Simulation summary

1. TaCo4Al3 in I4/mmm: r²SCAN mean Bader basin volume (Ta) 13.1 Å³, mean Bader basin volume (Co) 16.8 Å³, mean Bader basin volume (Al) 5.7 Å³
2. Co1 Ga8 Y2 in P4/mmm: r²SCAN mean Bader basin volume (Y) 14.9 Å³, mean Bader basin volume (Co) 14.1 Å³, mean Bader basin volume (Ga) 18.9 Å³
3. SrHAt in P4/nmm: r2SCAN+rVV10 mean Bader basin volume (Sr) 19.7 Å³, mean Bader basin volume (H) 12.3 Å³, mean Bader basin volume (At) 51.3 Å³
4. Ni15Al4Ge in P4/mmm: r²SCAN mean Bader basin volume (Ni) 12.5 Å³, mean Bader basin volume (Al) 5.0 Å³, mean Bader basin volume (Ge) 12.3 Å³